Calculated properties

- KLaCrO₃ [C2, no. 5], +2.4% biaxial strain in the (001) plane: PBEsol magnetic moment 0.00 μB per atom
- SrNiC₂O₆ [R3̄m, no. 166]: PBE+U magnetic moment 0.00 μB per atom
- TiRhCoAl [Pmmm, no. 47]: PBEsol magnetic moment 0.15 μB per atom
- CuF₂ [Pbca, no. 61], +0.5% uniaxial strain along [100]: LDA+U magnetic moment 0.00 μB per atom